Simulation summary

Fe2MnNi3O8 in R3m
functional: r²SCAN
atomic volume: 10.0 Å³ per atom

NpOsPt in P3m1
functional: PBE
atomic volume: 18.4 Å³ per atom

LiOsWO6 in P321
functional: r²SCAN
atomic volume: 10.2 Å³ per atom

B2Nb3 in P4/mbm
functional: r²SCAN
atomic volume: 12.7 Å³ per atom